compound	space group	case	functional	remark	result
LiZrTiTaC₂S₂	P6₃mc, No. 186	-	DFT-r2SCAN	-	theoretical density 6.35 g/cc; energy above the convex hull of competing phases 102 meV atom⁻¹; cohesive energy per atom 6.35 eV/atom; total DOS at the Fermi energy 0.06 per eV per atom
ZnMoTeO₆	P2₁2₁2, No. 18	-	DFT-r2SCAN	-	net magnetic moment μ 0.0 μB per atom
ScFeGe₂	Pbam, No. 55	-	DFT-r2SCAN	-	V/N 16 A^3/atom
distorted inverse spinel lithium copper vanadate	-	-	DFT-r2SCAN	-	formation energy per atom -2.0 eV/atom
Ba20OTe19	P-1	-	r2SCAN+rVV10	-	formation energy per atom -2.1 eV/atom
AgTeO3	P21/m	-	DFT-r2SCAN	-	formation energy per atom -0.8 eV/atom
Ho3Pt	Pnma	-	DFT-r2SCAN	-	theoretical density 10.70 g/cc; total DOS at the Fermi energy 0.91 per eV per atom
CaRu2Ge2	P4/nmm	-	DFT-r2SCAN	-	theoretical density 7.18 g/cc; energy above the convex hull of competing phases 121 meV atom⁻¹; cohesive energy per atom 4.93 eV/atom; total DOS at the Fermi energy 0.49 per eV per atom
FeVO₃	P1̄, No. 2	-	r2SCAN+U	-	formation energy per atom -2.1 eV/atom
InV₂Cl₆	P2/m, No. 10	-	r2SCAN+rVV10	-	theoretical density 3.10 g/cc; energy above the convex hull of competing phases 61 meV atom⁻¹; cohesive energy per atom 3.82 eV/atom
Hf₂CuZnGe₂	Pmc2₁, No. 26	-	DFT-r2SCAN	-	net magnetic moment μ 0.0 μB per atom
LiAlSn₂(BO₃)₄	R3̄, No. 148	neutral V_O defect, oxygen chemical potential at its upper limit	DFT-r2SCAN	-	E_f 4.5 eV
GeSiO₄	C222₁, No. 20	-	DFT-PBEsol	-	formation energy per atom -2.2 eV/atom
TiPtGa	P6₃/mmc, No. 194	-	DFT-PBEsol	-	bulk elastic modulus 181 GPa
(101̄1) K₂F surface	P6₃/mmc, No. 194	-	DFT-r2SCAN	-	vacuum work function 2.2 eV
Ga(OH)2F	P-1	(100) surface	r2SCAN+rVV10	about 0.6 eV less on a face of like energy	semi-local DFT electron affinity (EA) 4.55 eV; semilocal ionization energy 9.20 eV